First-principles data

Nb5Pd (Cmmm), no spin | DFT-r2SCAN | energy of formation -0.07 eV per atom
Li3Y2InF12 (C2/c) | DFT-r2SCAN | energy of formation -3.69 eV per atom